Simulation summary

C$_{9}$H$_{6}$Cu$_{3}$O$_{9}$ (P2$_{1}$/m, no. 11) / r²SCAN+rVV10 / C$_{11}$ 39.2 GPa / C$_{12}$ 18.6 GPa / C$_{13}$ 43.3 GPa / C$_{22}$ 148 GPa / C$_{23}$ 15.7 GPa / C$_{33}$ 132 GPa
Ge$_{4}$SeS$_{3}$ (Pm, no. 6) / r²SCAN+rVV10 shifted to the HSE06 gap / calculated absorption edge offset above E$_{g}$ 0.07 eV / direct absorption edge (α = 10 μm⁻¹) 1.68 eV / photovoltaic efficiency limit of a 0.5 μm film from direct optical transitions 30.1 %
HgIn$_{2}$NpCl$_{6}$ (R3, no. 146) / r²SCAN+rVV10 / in-plane (ab) electron effective mass 21 m_0
EuMgNiH4 (P213) / r2SCAN / N$_{V}$ (300 K) 2e+21 per cm³ / energy offset ΔE to the next same-spin valence band 0.00 eV / ΔE to VB top of opposite spin 1.06 eV
Co3Ni4Pt2 (C2/m) / r2SCAN / electronic density of states N(E$_{F}$) with SO coupling 0.89 per eV per atom / E$_{coh}$ with spin-orbit coupling 4.78 eV per atom
AuCdSb (F$\bar{4}$3m, no. 216) / r2SCAN / interband contribution to ε$_{2}$ at 3 eV 18 / interband contribution to ε$_{2}$ at 5 eV 5.8
C$_{2}$H$_{8}$N$_{2}$ (P2$_{1}$/c, no. 14) / r²SCAN+rVV10 shifted to the HSE06 gap / direct absorption edge (α = 1 μm⁻¹) 6.29 eV / calculated absorption edge offset above E$_{g}$ 0.28 eV / direct absorption edge (α = 10 μm⁻¹) 6.59 eV / direct absorption coefficient at 589 nm 0.00 per μm / photovoltaic efficiency limit of a 0.5 μm film from direct optical transitions 0.0 %
La$_{4}$RhPS$_{2}$ (P2/m, no. 10) / r²SCAN+rVV10 / ħω_p (intraband, unscreened) 2.36 eV / minimum unscreened ħω_p over polarizations 1.51 eV / lowest plasmon excitation energy 11.87 eV / solar absorptance at zero transmittance 64 % / visible light transmittance of a 10 nm film 45 % / energy width ΔE of the hyperbolic window 0.00 eV